DFT results

We ran r2SCAN+rVV10 on Mg4MnTe4S [I-4] and found that its mean atomic volume is 30.5 Å3/atom.
We ran r²SCAN on SrCu4Si [Cmmm] and found that its shear modulus is 44.5 GPa, its Young's modulus E is 116 GPa, its negative ratio of transverse to axial strain is 0.30, its volumetric mass density is 6.52 g/cm³, its bulk modulus (K) is 95.3 GPa and its universal anisotropy factor A_U is 0.32.
When RbY(SeO3)2 [Pnma] is calculated with r²SCAN, the band gap pressure coefficient is -85.2 meV/GPa, the calculated band-gap deformation potential dE_g/d ln V is 1.95 eV, the calculated direct band gap deformation potential ∂E_g,dir/∂ln V is 2.26 eV and the bulk modulus (K) is 22.9 GPa.
We ran r2SCAN with spin–orbit coupling on K2PtCl4F2 [I4/mmm] and found that its valence-band spin-splitting energy is 0.00 meV, its spin-splitting parameter α of the valence band is 0.00 eV Å, its energy separation of the spin-split conduction bands is 0.00 meV and its spin-splitting coefficient α_CB is 0.00 eV Å.
When BaLaAgTeSe2 [Cmcm] is calculated with r2SCAN with spin–orbit coupling, the bandgap (r2SCAN, SOC included) is 1.50 eV.
We ran r²SCAN on CoPt5 [Cmmm] and found that its density of states at the Fermi energy is 0.97 per eV per atom.
When LaRuPd2Al4 [R-3m] is calculated with r²SCAN, the plasma energy ħω_p is 4.02 eV, the RMS Fermi velocity is 4.96 ×10⁵ m/s, the ρ_0 × λ is 16.8 ×10⁻¹⁶ Ω m², the ω_p,min is 2.30 eV, the highest plasma frequency ω_p in any direction is 4.65 eV and the ρ × λ (best axis) is 12.9 ×10⁻¹⁶ Ω m².
We ran r2SCAN+rVV10 on C14H10N2O2 [P-1] and found that its electron effective mass is 5.90 mₑ.
We ran r²SCAN on Pd4In3Ga4 [Immm] and found that its density of states at the Fermi energy is 0.35 per eV per atom.
When TaZn3 [Pm-3m] is calculated with r²SCAN, the calculated band gap with SOC is 0.00 eV.
We ran r²SCAN on Sc4Ru2CuAl [R-3m] and found that its reflectance (λ = 450 nm) is 45 %, its reflectance (λ = 550 nm) is 48 %, its reflectance (λ = 633 nm) is 41 % and its reflectance (λ = 650 nm) is 40 %.
When CaFeF5 [C2/c] is calculated with r2SCAN+U, the maximum local spin magnetic moment μ_spin within a sphere is 4.05 Bohr magnetons and the total energy of the lowest non-AM ordering minus that of the lowest AM ordering is -0.3 meV per magnetic atom.
We ran r²SCAN on Sc2Pd5Au [Pbam] and found that its unscreened Drude plasma frequency ħω_p is 4.01 eV, its lowest of the three principal unscreened plasma energies is 3.84 eV, its position of the lowest plasmon resonance is 9.46 eV, its solar absorptance of an opaque sample is 45 %, its light transmittance τ_v of a 10 nm layer is 9 % and its energy width ΔE of the hyperbolic window is 0.00 eV.
When KBaY(BO3)2 [R3m] is calculated with r²SCAN, the average partial charge on potassium by Bader partitioning is 0.84 e, the average partial charge on barium by Bader partitioning is 1.62 e, the average partial charge on yttrium by Bader partitioning is 2.28 e, the average partial charge on boron by Bader partitioning is 2.40 e and the average partial charge on oxygen by Bader partitioning is -1.59 e.
When NiInTe2 [I-42d] is calculated with r2SCAN+rVV10, the principal EFG component V_zz at the Ni site is -0.91 ×10²¹ V/m², the asymmetry parameter of the electric field gradient at Ni is 0.00, the size of the Ni NMR quadrupolar coupling C_Q is 3.56 MHz, the highest pure quadrupole resonance frequency of nickel is 1.78 MHz, the principal EFG component V_zz at the In site is 1.93 ×10²¹ V/m² and the asymmetry parameter of the electric field gradient at In is 0.00.
When NiNb3(PO4)6 [P1] is calculated with r2SCAN+U, the principal EFG component V_zz at the Ni site is -10.9 ×10²¹ V/m², the asymmetry parameter of the electric field gradient at Ni is 0.19, the size of the Ni NMR quadrupolar coupling C_Q is 42.6 MHz and the highest pure quadrupole resonance frequency of nickel is 21.4 MHz.